Calculated properties

According to r2SCAN meta-GGA, ZrO2: monoclinic ZrO2 with 1 C added and 3 O removed, in charge state −1, structure ccbadf has a ΔE vs. initial structure of -0.31 eV.